DFT results

Crystal  Space group  Functional  Energy of formation [eV/atom]
SrNiO2  P212121  DFT-r2SCAN  -2.07
CsGaSe2-mC64  C2/c  DFT-r2SCAN  -1.17